First-principles data

HfS$_{2}$ monolayer on a polar CuGaP$_{2}$Se$_{6}$ monolayer, HfS$_{2}$(√3×√3)/polar layer(1×1), interlayer twist 30°, polar layer strained to commensurability, its Cu-free face at the interface, its dipole away from the interface by r2SCAN+rVV10 (remark: not checked against measurements) -> E$_{v}$(HfS$_{2}$) − E$_{v}$(polar layer) -0.783 eV, valence band edge E$_{v}$ of HfS$_{2}$ referenced to the vacuum level beneath the polar layer -6.314 eV, CBM of HfS$_{2}$ relative to the CBM of the polar layer -0.435 eV, conduction band edge E$_{c}$ of HfS$_{2}$ with respect to the vacuum level beneath the polar layer -4.695 eV
single SnS$_{2}$ sheet on a polar monolayer In$_{2}$Te$_{3}$ substrate of the α-In$_{2}$Se$_{3}$ structure type, 2×2 SnS$_{2}$ on the tetrahedral side of a √3×√3 polar layer strained to match, 30° twist, P toward SnS$_{2}$ by r2SCAN+rVV10 (remark: not checked against measurements; rough, as the gap is nearly or fully closed) -> E$_{v}$(SnS$_{2}$) − E$_{v}$(polar layer) -1.949 eV, valence band edge E$_{v}$ of SnS$_{2}$ referenced to the vacuum level beneath the polar layer -7.541 eV, CBM of SnS$_{2}$ relative to the CBM of the polar layer -0.910 eV, conduction band edge E$_{c}$ of SnS$_{2}$ with respect to the vacuum level beneath the polar layer -5.646 eV
monolayer ZrSe2 on a polar monolayer of α-In2Se3-type Al2Se3, 1×1 on 1×1 cells, the polar layer strained to fit, the polar layer's dipole towards ZrSe2, which lies on its fourfold side by optB86b-vdW (remark: not checked against measurements; rough, as the gap is nearly or fully closed) -> E$_{v}$(ZrSe$_{2}$) − E$_{v}$(polar layer) -0.402 eV, valence band edge E$_{v}$ of ZrSe$_{2}$ referenced to the vacuum level beneath the polar layer -6.996 eV, CBM of ZrSe$_{2}$ relative to the CBM of the polar layer -1.713 eV, conduction band edge E$_{c}$ of ZrSe$_{2}$ with respect to the vacuum level beneath the polar layer -6.598 eV
monolayer H-MoTe2 on a polar monolayer of CuBiP2S6, √3×√3 on 1×1 cells, rotated by 30°, the polar layer strained to fit, the polar layer's dipole away from H-MoTe2, which lies on its side without the Cu by optB86b-vdW (remark: not checked against measurements) -> valence band offset (H-MoTe2's edge minus the polar layer's) 1.138 eV, valence band edge of H-MoTe2 relative to the vacuum below the polar layer -4.806 eV, conduction band offset (H-MoTe2's edge minus the polar layer's) 0.252 eV, conduction band edge of H-MoTe2 relative to the vacuum below the polar layer -3.651 eV
single ZrS$_{2}$ sheet on a polar monolayer Al$_{2}$Se$_{3}$ substrate of the α-In$_{2}$Se$_{3}$ structure type, 1×1/1×1 stacking, polar layer strained to match, polarization pointing toward ZrS$_{2}$ on its tetrahedral side by rev-vdW-DF2 (remark: not checked against measurements; rough, as the gap is nearly or fully closed) -> E$_{v}$(ZrS$_{2}$) − E$_{v}$(polar layer) -1.139 eV, valence band edge E$_{v}$ of ZrS$_{2}$ referenced to the vacuum level beneath the polar layer -7.495 eV, CBM of ZrS$_{2}$ relative to the CBM of the polar layer -1.576 eV, conduction band edge E$_{c}$ of ZrS$_{2}$ with respect to the vacuum level beneath the polar layer -6.396 eV